First-principles data

BaGeO3(001) [P212121] with a CaSe(100) [Fm-3m] overlayer
functional: r2SCAN+rVV10
work of separation: 0.572 J/m²
shortest distance across: 2.32 Å
interface dipole: 0.975 eV

tetragonal Cd5OS4 (space group P-4m2)
functional: r2SCAN+rVV10
volume: 22.8 Å³/atom

Ge2Sb2Te5(0001) [P-3m1] with a ZnS(110) [F-43m] overlayer
functional: r2SCAN+rVV10
work of separation: 0.268 J/m²
shortest distance across: 3.43 Å
interface dipole: 0.269 eV

RuAl(110) [Pm-3m]/KZnF3(100) [Pm-3m]
functional: r2SCAN+rVV10 with HSE06 band edges
remark: this method failed a lab check: a barrier's change between two metals on one substrate
electron barrier: 2.61 eV
hole barrier: 3.76 eV

Y3Ge5(010) [Fdd2] with a K(110) [Im-3m] overlayer
functional: r2SCAN+rVV10
work of separation: 0.801 J/m²
shortest distance across: 3.20 Å
contact potential: -1.65 eV

C(100) [Fd-3m] with a Sr3Sn2O7(100) [Cmcm] overlayer
functional: r2SCAN+rVV10
shortest distance across: 1.28 Å

CuInS2(110) [I-42d] with a SiC2N4(110) [Pn-3m] overlayer
functional: r2SCAN+rVV10
work of separation: 0.365 J/m²
shortest distance across: 2.12 Å
interface dipole: -0.205 eV

Cd0.6875Zn0.3125Se/Zn0.5Mg0.5Se0.6875Te0.3125 heterostructure, (001) orientation, at the in-plane lattice constant of Zn0.375Cd0.625Se
functional: HSE06 + SOC
electron barrier from the first layer into the second: 0.873 eV
hole barrier from the first layer into the second: -0.0686 eV
calculated first layer's gap: 1.57 eV
calculated second layer's gap: 2.37 eV

KAgO(101) [I4/mmm] with a Ti(0001) [P63/mmc] overlayer
functional: r2SCAN+rVV10
remark: this method failed a lab check: work of separation
work of separation: 2.69 J/m²

Si3N4(10-10) [P31c] covered by GaN(11-20) [P63mc]
functional: r2SCAN+rVV10 with HSE06 band edges
valence offset (film less substrate): -0.474 eV
conduction offset (film less substrate): -3.42 eV
experimental value: the interface of GaN with Si3N4: valence band offset = 0.4 eV (Si3N4's edge is the higher, (0001) face, type II alignment, GaN (0001) surface, photoemission), conduction band offset = 2.5 eV (Si3N4's edge is the higher, MBE film, in situ XPS)

orthorhombic TiSi (space group Cmcm), partner: GaN(10-10), face: (0 1 0)
functional: r2SCAN+rVV10 with HSE06's edges
Schottky barrier for electrons against GaN(10−10) by r2SCAN+rVV10 with HSE06's edges: 0.97 eV
Schottky barrier for holes against GaN(10−10) by r2SCAN+rVV10 with HSE06's edges: 2.27 eV

FeCoB (space group I41/amd)
functional: DFT-r2SCAN
largest atomic moment: 2.18 μB
magnetisation: 1.66 T
size of the spin polarisation at Fermi level: 41 %
lead of parallel spins over the best other order: 12 meV per magnetic atom